Crystal, Space group, Theory, Debye temperature (elastic) [K]
ScYNa2S4, "P2/m, No. 10", optPBE-vdW, 402.3